Computed values

YScS3 (Pnma) by r2SCAN+rVV10 -> density 3.63 g/cm³, energy above competing phases 7 meV/atom, cohesive energy 5.88 eV/atom; vs observed: YScS3 (orthorhombic, Pna21): density 3.63 g/cm³ (single crystal, X-ray density)
RaBaPt (R-3m, No. 166) by r2SCAN+rVV10 -> density 6.76 g/cm³, energy above competing phases 0 meV/atom, cohesive energy 3.97 eV/atom, states at Fermi level 0.43 per eV per atom
TiPtSi (F-43m, No. 216) by r2SCAN meta-GGA -> density 8.91 g/cm³, energy above competing phases 12 meV/atom, cohesive energy 6.07 eV/atom
NbGeAs (P4/nmm, No. 129) by revTPSS -> density 7.97 g/cm³, states at Fermi level 0.30 per eV per atom
Hf2Zr5B4N4 (R3m, No. 160), non-spin-polarized by r2SCAN meta-GGA -> density 8.40 g/cm³, cohesive energy 7.13 eV/atom, states at Fermi level 0.409 per eV per atom
Li3YI6 (C2, No. 5) by r2SCAN meta-GGA -> density 4.20 g/cm³, energy above competing phases 31 meV/atom, cohesive energy 3.10 eV/atom
Mn2AsTe (I-42d) by r2SCAN meta-GGA -> density 4.72 g/cm³, energy above competing phases 202 meV/atom, cohesive energy 3.22 eV/atom, states at Fermi level 0.29 per eV per atom
YRh2 (P63/mmc, No. 194) by r2SCAN meta-GGA -> density 9.27 g/cm³, energy above competing phases 35 meV/atom, cohesive energy 5.74 eV/atom, states at Fermi level 0.60 per eV per atom
Sr7HgSc16Se32 (C2/m, No. 12) by HSEsol -> density 4.59 g/cm³, energy above competing phases 47 meV/atom
In4O5(NO3)2 (P2/c, No. 13) by rev-vdW-DF2 -> density 4.86 g/cm³
Ru2TaSb (I4/mmm, No. 139) by DFT (PBEsol) -> density 13.30 g/cm³, energy above competing phases 128 meV/atom, states at Fermi level 0.39 per eV per atom
LiCuIn2S4 (I-4, No. 82) by r2SCAN meta-GGA -> density 4.06 g/cm³, cohesive energy 3.63 eV/atom